Simulation summary

Within r2SCAN meta-GGA, LiInSi₂O₆ clinopyroxene is found to have a second-order elastic constant C46 of -1.5 GPa.
Within r2SCAN meta-GGA, Sr₂MgPt₃Ga₄ [P4̄m2, #115] is found to have a total DOS at the Fermi energy calculated with SOC of 0.54 per eV per atom.
Ca₆Fe₂Sn₇ [C2/m, #12] was studied in r2SCAN meta-GGA, where its Fe–Sn nearest-neighbor distance equals 2.66 Å, its smallest tin–tin separation d_min equals 2.89 Å, its Ca–Fe nearest-neighbor distance equals 3.25 Å and its Ca–Sn nearest-neighbor distance equals 3.27 Å.
Cs₂NaCeCl₆ [Fm3̄m, #225] was studied in r²SCAN+U, where its shear modulus equals 10.9 GPa, its Young's modulus E equals 27.7 GPa, its Poisson's ratio ν equals 0.27, its theoretical density equals 3.23 g/cc, its K equals 20.2 GPa and its universal anisotropic index equals 0.50.
Cs₂Zn(N₃)₄ [Pca2₁, #29] was studied in r2SCAN meta-GGA, where its average net Bader charge per Cs atom equals 0.90 e, its average net Bader charge per Zn atom equals 1.30 e and its average net Bader charge per N atom equals -0.26 e.
Within HSE06 hybrid DFT, Li₂MgGeCl₆ [R3, #146] is found to have a calculated E_g^dir of 4.91 eV and a calculated band-gap energy (incl. SOC) of 4.87 eV.
C₁₆H₂₂O₁₄P₄Pr₂ [P1̄, #2] was studied in r²SCAN+rVV10, where its bulk-to-shear modulus ratio equals 2.16, its longitudinal speed of sound equals 4.81 km s⁻¹, its speed of sound (transverse waves) equals 2.57 km s⁻¹, its average acoustic velocity equals 2.87 km s⁻¹, its Debye temp. equals 398 K and its theoretical minimum κ_L equals 1.2 W m-1 K-1.
Li₄Cr₃Nb₂V₃O₁₆ [Cm, #8] was studied in r²SCAN+U, where its hull distance equals 6 meV/atom and its theoretical density equals 4.50 g/cc.